Calculated properties

antipolar Pbca-HfO2 with 12.5% of the host cations replaced by indium and 12.5% by tantalum, no applied stress, one SQS realization with cell contents Hf24In4Ta4O64; r2SCAN+rVV10; effective coordination number of O 3.4; mean bond length of O 2.123 Å